DFT results

Q: What does r2SCAN+rVV10 give for Ge substituting for Se (site 2 of 4) in 4Hc-TaSe2 (space group P63mc) (4.17% Ge)?
A: The lattice parameter a is 3.474 angstrom, the c lattice constant is 25.52 angstrom, the average distance from the impurity site to the 3 nearest atoms is 2.559 angstrom and the lattice volume change on a per-atom basis is 0.234 %.

Task: estimate the HSE06 result for intermetallic LaPtSn (space group P31m).
Answer: DOS within ~0.4 eV of EF 0.245 states/eV per atom

Q: What does HSE12s give for the intermetallic U2W(100) surface (space group I4/mmm) (6.8 Å film)?
A: The DOS within ~0.2 eV of EF is 1.410 states/eV per atom.

Q: What does r2SCAN give for Al incorporated on the B sublattice in BaB2GeO6 (space group R-3) (25% Al)?
A: The calculated largest energy gap near the Fermi level is 3.962 eV and the calculated E_LUMO − E_HOMO is 3.962 eV.

Task: estimate the r2SCAN result for the (110) face of Sn5S6 (tin sulfide) (space group C2/m) (11.8 Å film) (remark: doubtful: the cells may differ in a second way, such as a distortion that only some of them made, so their differences needn't come from the stated change).
Answer: calculated minimum direct energy gap 1.129 eV

Q: What does r2SCAN give for the (11-20) surface of BaSrAg2Zn2 (space group P-3m1) (4.6 Å film)?
A: The WF is 3.26 eV.

Q: What does HISS give for a free-standing 2D crystal of ScTeI (space group Pmmn) (2 layers)?
A: The EA is 4.05 eV.

Q: What does HSE06 give for intermetallic EuMgAl3 (space group F222)?
A: The cell volume per atom is 22.9 Å^3/atom.

Q: What does r2SCAN+SOC give for the (110) surface of TaMoN (space group P4/nmm) (4.3 Å film)?
A: The surface energy γ is 2.42 J m-2.

Q: What does r2SCAN give for vanadium incorporated on the Si sublattice in orthorhombic Ba2SiO4 (1 in 4)?
A: The substitution energy is 2.04 eV.

Task: estimate the PBEsol result for In6Al2Sb5PAs2 (space group Imm2).
Answer: cell volume per atom 30.4 Å^3/atom

Task: estimate the PBEsol result for Ni substituting for Al in FeAlSi (space group I4mm) (1 in 9).
Answer: lattice parameter a 2.992 angstrom, c lattice constant 7.852 angstrom, average distance from the impurity site to the 10 nearest atoms 2.514 angstrom and lattice volume change on a per-atom basis -2.240 %

Q: What does PBEsol+D3(BJ) give for the (010) surface of lithium azide (LiN3) (space group C2/m) (11.5 Å film)?
A: The ionization potential is 5.77 eV.

Q: What does r2SCAN+SOC give for the neutral Ba self-interstitial in intermetallic Ba2PtZn3Ga4 (space group P-4m2) (30-atom cell, from the pure elements) (remark: doubtful: it includes the strain energy of another functional's geometry)?
A: The formation energy E_f is 3.18 eV.

Q: What does r2SCAN give for the intermetallic NbW3Mo6(010) surface (space group P21/m) (8.9 Å film)?
A: The DOS within ~0.2 eV of EF is 0.706 states/eV per atom.

Task: estimate the r2SCAN result for the (111) face of Zr2Ir6B (zirconium iridium boride) (space group Fm-3m) (18.6 Å film).
Answer: surface energy γ 2.54 J m-2

Task: estimate the r2SCAN result for the intermetallic NbV2W3Mo6(010) surface (space group Cmmm) (14.0 Å film).
Answer: average nearest-neighbour interatomic distance 2.614 angstrom, geometric slab thickness excluding atomic radii 12.53 angstrom and smallest interatomic separation 2.435 angstrom

Q: What does HISS give for the (100) surface of FeIrPt6 (space group I4/mmm) (5.8 Å film) (remark: doubtful: it includes the strain energy of another functional's geometry)?
A: The surface energy γ is 2.43 J m-2.

Q: What does PBEsol give for a neutral F vacancy (site 2 of 3) in AgHgF6 (space group P-1) (32-atom cell) (remark: doubtful: the average over energy may be far from the value at the Fermi level itself, and can even change the other way)?
A: The DOS within ~0.4 eV of EF is 0.257 states/eV per atom.

Task: estimate the r2SCAN result for intermetallic Nb6CoRh (space group Pm-3).
Answer: DOS within ~0.4 eV of EF 0.875 states/eV per atom, modulus of rigidity (Hill average) 90.62 GPa, E_Hill 237.3 GPa, elastic modulus C11 389.6 GPa, elastic modulus C12 116.1 GPa and elastic modulus C44 68.42 GPa

Q: What does BLYP give for intermetallic LaIr2PdAl4 (space group R-3m)?
A: The calculated band gap Eg is 0.00 eV.

Q: What does PBEsol+DMFT give for a (001)-oriented slab of intermetallic Ta2Rh2In (about 8 Å thick (on the ordered crystal's own axes), with Nb for the outermost Ta)?
A: The largest persistent d-electron local moment in the paramagnet is 0.265 μ_B, the maximum short-time (τ = 0) d-shell moment is 1.802 μ_B and the quasiparticle mass enhancement factor m*/mb is 1.183.

Q: What does LDA give for ZrTiV2N4 (space group R3m)?
A: The DOS within ~0.4 eV of EF is 0.601 states/eV per atom.

Q: What does r2SCAN+D3(BJ) give for a free-standing 2D crystal of Pt2PdSe6 (platinum palladium selenide) (space group P-31m) (1 layer)?
A: The ionization potential is 5.85 eV.

Task: estimate the LDA result for the neutral Zr vacancy (next to 4 C and 2 N) in ZrNbCN (space group Pmm2) (32-atom cell, from the pure elements) (remark: doubtful: it includes the strain energy of another functional's geometry).
Answer: formation energy E_f 6.07 eV

Q: What does MS-B86bl give for a neutral Hf antisite on the Ga site in HfVGaN (hafnium vanadium gallium nitride) (space group P-3m1) (32-atom cell, from the pure elements) (remark: doubtful: it includes the strain energy of another functional's geometry)?
A: The formation energy E_f is 1.23 eV.

Task: estimate the r2SCAN result for tetragonal Pb3O4.
Answer: lattice parameter a 8.903 angstrom and c lattice constant 6.629 angstrom
Experiment gives Pb3O4 (P42/mbc) a = 8.815, c = 6.563 Å (tetragonal).

Q: What does MACE-MPA-0 (machine-learned potential) give for intermetallic Rh4NiPdZn6 (space group I4/mmm)?
A: The isotropic aggregate VS is 2.524 km/s and the elastic Debye temperature θD is 351.6 K.

Task: estimate the PET-OMat-S (machine-learned potential) result for V2RhPd2 (space group I4/mmm).
Answer: bulk modulus 188 GPa

Q: What does LDA give for double perovskite Ca2FeReO6 (remark: doubtful)?
A: The calculated band gap Eg is 0.00 eV.
Experimentally, it has a band gap of 0.05 eV (monoclinic double perovskite, approximate, below 150 K, photoelectron spectroscopy).

Task: estimate the HSE06 result for the neutral Ir vacancy (13-fold site) in intermetallic CrIr2 (space group P-62m) (27-atom cell).
Answer: DOS within ~0.4 eV of EF 0.678 states/eV per atom

Q: What does r2SCAN give for Ga3PAs2 (space group Pm)?
A: The bulk modulus is 78 GPa.